Computed values

Compound, Symmetry, System, Method, Result, measured
GeRuTi, "P-62m, hexagonal", (20-21)-oriented surface, DFT-r2SCAN, WF 4.35 eV, -
TiGe2O6, P42/mnm, "temperature: 300, grain: 20", DFT-HSE06, c-axis lattice thermal conductivity at 300 K from the Boltzmann transport equation with HSE06 21.30 W/(m·K), -
CuGaSnTe4, "I-4, tetragonal", temperature: 300, DFT-r2SCAN, "maximum directional lattice thermal conductivity at 300 K from the Boltzmann transport equation with r2SCAN 4.35 W/(m·K); isotope-pure κ_ph at T = 300 K, averaged over directions (BTE, r2SCAN) 4.16 W/(m·K); relative weight of four-phonon processes in the scattering of heat-conducting phonons at 300 K (r2SCAN Boltzmann transport) 9.6 %; κ-weighted median phonon MFP (r2SCAN, BTE, 300 K) 85.7 nm; lattice thermal conductivity along the a axis at 300 K from the Boltzmann transport equation with r2SCAN 3.95 W/(m·K); κ_L along b at 300 K (r2SCAN, phonon BTE) 3.95 W/(m·K)", -
Sc3Ti4N7, R3, -, DFT-r2SCAN, average volume per atom 10.2 Å3/atom, -
Nd2PdPtO5, P42/m, -, Boltzmann equation in r²SCAN, "relative coherence contribution to the lattice thermal conductivity at 300 K (BTE, r2SCAN) 6.13 %; highest-to-lowest directional ratio of lattice thermal conductivity κ_l at 300 K obtained by solving the BTE with r2SCAN force constants 1.54; smallest principal value of the lattice thermal conductivity tensor at 300 K calculated with the r²SCAN functional 5.40 W/(m·K); r2SCAN Boltzmann-equation mean phonon linewidth relative to frequency at 300 K 1.06 %; directionally averaged lattice thermal conductivity κ_L at 300 K from the r2SCAN phonon BTE 6.33 W/(m·K)", -
Pt2Sn5, R-3m, -, DFT-r2SCAN, rms Fermi velocity 7.94 10⁵ m/s; plasma frequency for light polarized along a 4.79 eV; plasma frequency ω_p along b 4.79 eV; ω_p (E ∥ c) 5.34 eV, -
As3In2IrSr2, "P-6m2, hexagonal", (20-23)-oriented surface, DFT-r2SCAN, surface energy per unit area 0.81 J/m², -
Ga4KO8Rb3, "P212121, orthorhombic", temperature: 300, r²SCAN+rVV10, "isotope-pure κ_ph at T = 300 K, averaged over directions (BTE, r2SCAN) 1.05 W/(m·K); relative weight of four-phonon processes in the scattering of heat-conducting phonons at 300 K (r2SCAN Boltzmann transport) 25.8 %; κ-weighted median phonon MFP (r2SCAN, BTE, 300 K) 9.4 nm", -
SrY2O4 (strontium yttrium oxide), "Pnma, orthorhombic", -, r²SCAN+rVV10, incompressibility 123 GPa, -
Hg5S12Zn7, "I-4, tetragonal", -, r²SCANh, high-frequency dielectric constant ε_∞ 6.22; lowest optical phonon frequency ω_opt(Γ) 29 cm^-1; ω_max(Γ) with LO–TO splitting 337 cm^-1, -
LuMn2PbTe8, "Amm2, orthorhombic", -, r²SCAN+rVV10, polarization contrast in reflectance at 633 nm 5 points; redness minus yellowness (a* − b*) 5.0, -
SScTe, "P-1, triclinic", -, DFT-HSE06, computed energy band gap 1.08 eV, -
B3CCa, "P4/mbm, tetragonal", -, DFT-r2SCAN, incompressibility 185 GPa, -
PaCoC2, P4/nmm, -, DFT-r2SCAN, enthalpy of formation -0.30 eV atom⁻¹, -
CoNi3Si8, Pm-3m, -, DFT-r2SCAN, magnetic moment per atom 0.00 μB/atom, -
olivine-type beryllium aluminate, -, -, "r²SCAN, Reuss's bound at 300 K", bulk modulus in the Reuss approximation at T = 300 K from the r2SCAN meta-GGA 226.4 GPa, "bulk modulus 242 GPa (chrysoberyl, single crystal, isothermal, pressure derivative assumed 4, static compression)"
Cu3Se4, P-3m1, (01-12) surface, r²SCAN+rVV10, WF 5.17 eV, -
AsHgP, "Pna21, orthorhombic", (100)-oriented surface, DFT-r2SCAN, surface energy per unit area 0.38 J/m², -
MoNaO6Ta, "P1, triclinic", -, r²SCAN+U, incompressibility 91 GPa, -
AgHgZn2, "Cmcm, orthorhombic", -, DFT-r2SCAN, volumetric mass density 10.83 g/cm3; cohesive energy E_c 1.51 eV atom⁻¹; D(E_F) 0.221 per eV per atom, -
Ge3O8Ti, "Cmmm, orthorhombic", temperature: 300, "Boltzmann equation in PET-MAD, on a structure that the potential relaxed and DFT didn't", "off-diagonal share of the lattice thermal conductivity at 300 K in an MLIP-based BTE calculation 2.22 %; relative contribution of four-phonon processes to the scattering of heat-carrying modes at 300 K, from the Boltzmann transport equation with a machine-learned potential 3.2 %; phonon mean free path at which the normalized cumulative κ_L reaches 0.5 (BTE with an MLFF, T = 300 K) 44.9 nm; lattice contribution to the a-axis thermal conductivity at 300 K (MLFF + BTE) 21.56 W/(m·K); bb component of the lattice thermal conductivity tensor at 300 K (BTE with MLIP force constants) 22.90 W/(m·K); lattice thermal conductivity along the c axis at 300 K (BTE, MLIP) 31.60 W/(m·K)", -
NaAuO2 (sodium aurate), "C2/m, monoclinic", temperature: 300, Boltzmann equation in the hybrid HSE06, "orientationally averaged κ_ph at T = 300 K from the BTE with HSE06 force constants 15.46 W/(m·K); smallest principal value of the lattice thermal conductivity tensor at 300 K (HSE06) 2.88 W/(m·K); lattice thermal conductivity anisotropy κ_max/κ_min at 300 K (HSE06) 13.6; mean phonon Γ/ω (HSE06, 300 K) 2.8 %; off-diagonal share of the lattice thermal conductivity at 300 K in an HSE06 BTE calculation 1.00 %", -
NaTaO2, P21/m, -, DFT-r2SCAN, maximum directional lattice thermal conductivity at 300 K from the Boltzmann transport equation with r2SCAN 27.97 W/(m·K), -
BeCdP4Zn2, "P21, monoclinic", -, "r²SCAN, on the structure from r²SCAN, of the electrons alone, at long wavelengths", r2SCAN refractive index 3.664; Δn (r2SCAN) 0.458, -